Computed values

crystal; symmetry; method; result
monoclinic thallium selenite; C2/m; r2SCAN+rVV10; "hole mass in the heaviest direction 2.02 mₑ; holes' distance to the next band at their edge 0.45 eV; electrons' least distance to the next band, among the states near their edge 0.20 eV; holes' least distance to the next band, among the states near their edge 0.22 eV; mean mass of the heavier carrier 1.21 mₑ; ratio of the heavier carrier's mean mass to the lighter one's 2.11"
Li2TlO(OH); Amm2; r²SCAN; "hole mass in the heaviest direction 5.76 mₑ; holes' distance to the next band at their edge 1.49 eV; electrons' least distance to the next band, among the states near their edge 4.22 eV; holes' least distance to the next band, among the states near their edge 1.34 eV; mean hole mass within the layers in r2SCAN 0.67 mₑ"
monoclinic Au1 Cr1 S4; P2/m; r²SCAN; "hole mass in the heaviest direction 0.91 mₑ; holes' distance to the next band at their edge 0.68 eV; electrons' least distance to the next band, among the states near their edge 0.11 eV; holes' least distance to the next band, among the states near their edge 0.62 eV"
rosiaite-type calcium metaantimonate; -; r²SCAN; "hole mass in the heaviest direction 8.62 mₑ; holes' distance to the next band at their edge 0.50 eV; least vertical distance from the electrons' band to the next, near its edge 2.92 eV; holes' least distance to the next band, among the states near their edge 0.13 eV"